With PET-MAD-S 1.6 (machine-learned potential), we obtain for CsSrBrCl2 [No. 99] (remark: doubtful: the cell and its end members may not have kept one structure) a mixing energy relative to CsSrCl3 and CsSrBr3 in the Cm structure of -0.248 meV atom⁻¹.
Calculations on CsSrBr2Cl [No. 6] with PET-MAD-S 1.6 (machine-learned potential) (remark: doubtful: the cell and its end members may not have kept one structure) yield a mixing energy relative to CsSrCl3 and CsSrBr3 in the Cm structure of 0.061 meV atom⁻¹.